First-principles data

the gas-phase dissociative ionization e⁻ + RuMe → Ru⁺ + CH3 + 2 e⁻ / r2SCAN-D4//ωB97X-D3(BJ) (remark: not checked against measurements; an atom's spin-orbit lowering may be too small) / 0 K thermochemical threshold energy 9.74 eV
gas-phase ion-pair formation e⁻ + Nb(NtBu)Br2 → Nb(NtBu)Br⁺ + Br⁻ + e⁻ / r2SCAN-D4//ωB97X-D3(BJ) (remark: not checked against measurements) / 0 K thermochemical threshold energy 7.76 eV